First-principles data

Task: estimate the r2SCAN+rVV10 result for an N atom (bonded to 2 C and W) of intact adsorbed W(NtBu)2(NMe2)2 on clean C54-TiSi2(001) (coverage 0.64 per nm²) (remark: the thin slab distorts; the surface is metastable, as it has a lower form; partly dissociated, with a bond stretched by over 18%; a bond of the surface opens).
Answer: shortest N–C bond 1.43 angstrom, length of the longest nitrogen–carbon bond 1.45 angstrom, d(N–W) 2.07 angstrom and height h above the top non-H atom of the adsorbate-free slab 3.1 angstrom